First-principles data

revTPSS predicts that tetragonal Ba$_{10}$CaLa (space group I4/mmm) has a density of electronic states g(E) within roughly 0.4 eV on either side of the Fermi level of 1.632 states/eV per atom.
PBEsol+SOC gives Mn2CoZn (space group P4mm) (at 2.5 GPa) a net magnetization of 1.61 μB per atom.
HSEsol+SOC predicts that orthorhombic RbKAuAs (space group Ama2) has a computed E$_g$ (direct) of 1.425 eV.
TM gives cubic TaV$_4$W (space group F$\bar{4}$3m) a density of electronic states g(E) within roughly 0.2 eV on either side of the Fermi level of 0.352 states/eV per atom.
PET-OMAD-S (machine-learned potential) predicts that tetragonal WPt$_2$Al (space group P4/mmm) has a lowest zone-centre optic mode frequency (negative when imaginary) of 81.48 cm-1.
DFT (r2SCAN) gives tetragonal TiPd (space group P4/nmm) a phonon-limited in-plane resistivity ρ$_{ab}$ at room temperature of 21.59 uOhm cm, a 300 K lattice-scattering resistivity along c of 38.04 uOhm cm, an electron-phonon coupling constant λ of 0.395 and an electron mean free path at room temperature of 5.452 nm.
DFT (LDA) gives tetragonal ordered Hf$_{0.5}$Zr$_{0.5}$Si$_{0.5}$Ge$_{0.5}$O$_4$ (space group I$\bar{4}$m2) (remark: doubtful) an average electron effective mass of 2.04 m_0.
hybrid DFT (HSE06) predicts that NbPt2Cu (space group Pmmm) has a bulk modulus K of 236 GPa.
DFT-PBEsol gives tetragonal FeCo$_2$PdN (space group P4/mmm) a mean atomic volume of 10.6 A^3/atom.
MS-PBEl gives trigonal Mg$_3$Cu$_3$S$_4$Te$_2$ (space group P3m1) (under 2 GPa) a mean atomic volume of 22.1 A^3/atom.
Tersoff (force field) gives SiGe3 (space group R3m) a lowest zone-centre optic mode frequency (negative when imaginary) of 80.04 cm-1.
r2SCAN+SOC predicts that rhombohedral AlB$_3$Sb$_4$ (space group R3m) has a mean atomic volume of 20.7 A^3/atom.
TM predicts that NaRhSe2 (space group R-3m) has a computed band gap E$_g$ of 0.73 eV.
hybrid DFT (HSE06) predicts that rhombohedral Li$_2$CdSnBr$_6$ (space group R3) (+1.5% biaxial strain parallel to (10$\bar{1}$0), zero out-of-plane strain) has a computed band gap E$_g$ of 3.24 eV.
PET-OMat-S (machine-learned potential) gives orthorhombic Hf$_2$ZnGa (space group Amm2) (remark: without LO-TO splitting) a top zone-centre optical mode of 237 cm-1.
SOGGA predicts that triclinic ordered WSe$_{0.5}$S$_{0.5}$Te (space group P1) (remark: doubtful) has an average electron effective mass of 0.65 m_0.
DFT (r2SCAN) gives AuBr (space group I41/amd) a harmonic mean of the directional hole effective masses of 0.568 m_0.
DFT-PBEsol gives tetragonal Na$_3$Hg$_2$In$_3$Te$_8$ (space group P$\bar{4}$) (under 1.5 GPa) a mean atomic volume of 35.0 A^3/atom.
TASK gives cubic NbIrPb (space group F$\bar{4}$3m) a computed band gap E$_g$ of 1.13 eV.
DFT-PBEsol predicts that monoclinic Ni$_2$VPO$_7$ (space group Cm) has a mean atomic volume of 10.8 A^3/atom.
DFT-PBEsol predicts that monoclinic SrIn$_2$O$_4$ (strontium indate) (space group P2$_1$/m) has a highest zone-center phonon frequency of the computed cell of 567.9 cm-1.
r2SCAN+D3(BJ) gives rhombohedral KY$_2$BiO$_6$ (space group R3) (under 8 GPa) a computed band gap E$_g$ of 2.31 eV.
TASK predicts that tetragonal ordered Mg$_{0.4}$Cd$_{0.2}$Zn$_{0.4}$S (space group I$\bar{4}$m2) has a harmonic mean of the directional hole effective masses of 0.716 m_0.
PET-MAD-S 1.6 (machine-learned potential) gives InAlBP3 (space group Cm) a mean atomic volume of 18.6 A^3/atom.